Ag2 Ba2 Ga1 Pb1 Zn4 [C2]
functional: SOGGA
volume: 22.8 Å³/atom

Ba1 O4 Tl2 [Cmcm], +0.5% uniaxial deformation along [001]
functional: DFT-r2SCAN
lattice constant a: 3.532 Å
lattice constant b: 11.38 Å
lattice constant c: 11.00 Å
density: 9.163 g/cm³
mean distance to the nearest neighbour: 2.278 Å
shortest distance from Ba to its first shell of neighbours: 2.635 Å

Ag1 Al1 Ga4 Se8 [P-42m]
functional: PBEsol+D3(BJ)
remark: doubtful: it includes the strain energy of another functional's geometry
formation energy: -0.49 eV/atom

Al2 In4 P1 Sb5 [P3m1], using the Ga$_4$Al$_2$PSb$_5$ cell parameters
functional: TASK
calculated smallest direct gap: 0.556 eV

Cd1 Pb1 S1 Te1 [R3m]
functional: DFT-r2SCAN
hole mass (harmonic mean over directions): 0.329 m_e

Ir1 La3 Ni2 Pb3 [P-62m], biaxial ε$_∥$ = -2.25%, (0001) plane
functional: DFT-r2SCAN
density of states within about 0.2 eV of the Fermi level: 0.464 states/eV per atom
energy relative to the unstrained cell: 9.741 meV/atom
mean in-plane stress, positive in tension: -2.995 GPa

Mg2 O3 Ta1 [Immm], using the Mg$_2$VO$_3$ cell parameters
functional: LAK
remark: doubtful: a missing or small moment may come from starting with too little spin, or none
density of states within about 0.4 eV of the Fermi level: 0.295 states/eV per atom

LaAu2BiS4 [P2/m]
functional: DFT-PBEsol
volume: 21.8 Å³/atom

Co1 Cu1 Rb1 Te2 [I-4m2]
functional: DFT (LDA)
remark: doubtful: it includes the strain energy of another functional's geometry
formation energy: -0.15 eV/atom

Ga3 Sb1 Se4 Te2 [Cm], +0.8% uniaxial deformation along [100]
functional: DFT-PBEsol
volume: 28.4 Å³/atom

Ga2 Ru1 [Fddd]
functional: DFT-HSE06
longest distance from Ga to its first shell of neighbours: 2.779 Å

Mo1 O8 Ta2 [Cmm2], shear strain of +4.5% between the [010] and [001] directions
functional: DFT-r2SCAN
remark: doubtful: the cells may differ in a second way, such as a distortion that only some of them made, so their differences needn't come from the stated change
mean electron effective mass: 2.22 m_e

Co1 Ni3 Ta1 Zr1 [R3m]
functional: DFT-r2SCAN
lattice constant a: 4.794 Å
lattice constant c: 11.85 Å
density: 10.71 g/cm³
mean distance to the nearest neighbour: 2.528 Å

Cr2 In1 Na1 O8 [C2/m]
functional: DFT-HSE06
calculated band gap: 3.83 eV

Cl6 Fe2 Pb1 [P-31m]
functional: DFT (LDA)
density of states within about 0.2 eV of the Fermi level: 1.305 states/eV per atom
spin polarisation near the Fermi level: -100 %
largest spin moment on one atom: 3.363 μB

O3 Si1 Zn1 [R-3c]
functional: DFT-HSE06
density: 5.629 g/cm³
mean distance to the nearest neighbour: 1.829 Å
lattice constant a: 4.851 Å
lattice constant c: 12.29 Å
mean distance from the Si site to its 6 nearest neighbours: 1.798 Å
measured: O3 Si1 Zn1 (amorphous): density 3.86 g/cm³ (glass)